Sc6BiP2Se3 (space group C2/m); r2SCAN; optical absorption per unit volume of a small spherical particle in water between 400 and 700 nm 14 μm²/μm³; optical absorption per unit volume of a small spherical particle in water between 700 and 1350 nm 12 μm²/μm³
Ni1 Pt1 Zn1 (space group Amm2); r2SCAN; density of states at the Fermi level with spin-orbit coupling 0.53 per eV per atom; cohesive energy with SOC 4.04 eV atom⁻¹
Hg1 Np3 S8 Tl3 (space group P-1); r2SCAN+rVV10; average volume per atom 27.5 Å³ per atom
Br12 Rh1 Tb7 (space group R-3); r2SCAN+rVV10; modulus of elasticity in shear 12.6 GPa; Young's modulus E 30.7 GPa; Poisson's ratio 0.22; D_calc 5.84 g/cm^3; bulk modulus of elasticity 16.6 GPa; universal elastic anisotropy index 2.0
Ge2 Ni1 Pt3 (space group Ibam); r2SCAN; resistivity–mean free path product along the worst axis 41.5 ×10⁻¹⁶ Ω m²
Cu3 La3 Ni1 (space group C2/m); r2SCAN; Cu 3d orbital occupancy per atom 9.7; Cu 3d-band center vs. EF (occupied states) -3.24 eV
Cr2 Ir1 N1 (space group R3m); r2SCAN; density of states at the Fermi level with spin-orbit coupling 0.48 per eV per atom; cohesive energy with SOC 4.98 eV atom⁻¹
La6 O12 Tc1 (space group R-3); r2SCAN; Nv at 300 K 2.6e+20 cm^-3; energy offset ΔE to the next same-spin valence band 1.24 eV; absolute VBM↑–VBM↓ separation 1.32 eV
CrVO4-type indium orthophosphate (space group Cmcm); r2SCAN; mean atoms-in-molecules (AIM) basin volume for In 11.5 Å^3; mean atoms-in-molecules (AIM) basin volume for P 2.8 Å^3; mean atoms-in-molecules (AIM) basin volume for O 14.7 Å^3
Nb1 Ta3 Ti2 (space group P2_1/m); r2SCAN; zz component of the Nb electric-field-gradient tensor in its principal axis system -3.50 ×10²¹ V/m²; electric field gradient asymmetry η at the niobium nucleus 0.50; absolute value of eQV_zz/h at the niobium nucleus 27.1 MHz; highest zero-field quadrupole resonance frequency of the Nb nuclei 4.42 MHz
Cu2 Gd1 O2 S2 Y1 (space group P4mm); r2SCAN; valence-band hole effective mass within the ab plane 0.92 m_e; m*h,∥c 4.0 m_e
K4GaBr7 (space group C2); r2SCAN+rVV10; mean atoms-in-molecules (AIM) basin volume for K 22.3 Å^3; mean atoms-in-molecules (AIM) basin volume for Ga 12.2 Å^3; mean atoms-in-molecules (AIM) basin volume for Br 42.1 Å^3
Fe1 Mn11 O48 P12 (space group Pm); r2SCAN+U; hole effective mass along the b axis 0.64 m_e; effective mass of holes at 3° to the ab-plane normal 6.0 m_e; mh at 3° to [100] 16 m_e
C20H16Cl4 (space group P-1); r2SCAN+rVV10 shifted to the HSE06 gap; static refractive index n(0) 1.83; high-frequency relative permittivity 3.34; refractive index at 589 nm 1.87; long-wavelength birefringence 0.248; optical anisotropy Δn (589 nm) 0.279; νd 25
ZrNb3In2C2 (space group P3m1); r2SCAN; Zr 4d orbital occupancy per atom 3.0; Zr 4d-band center vs. EF (occupied states) -2.80 eV; Nb 4d orbital occupancy per atom 4.1; Nb 4d-band center vs. EF (occupied states) -3.04 eV; In 5s orbital occupancy per atom 1.1; In 5s-band center vs. EF (occupied states) -5.83 eV
Au1 In1 La1 Zn2 (space group I-4m2); r2SCAN; theoretical band gap Eg 0.00 eV